DFT results

MgZr5N6 [C2/m, No. 12], wavelength: 633, thickness: 10 / r2SCAN, from the optical spectrum / Drude plasma energy ħω_p 5.71 eV
InTaSe2 [P-6m2, No. 187], wavelength: 633, thickness: 10 / r2SCAN+rVV10, from the optical spectrum / Drude plasma energy ħω_p 3.55 eV
Cu3Ru4O12 [Im-3], wavelength: 633, thickness: 10 / r2SCAN, from the optical spectrum / Drude plasma energy ħω_p 2.70 eV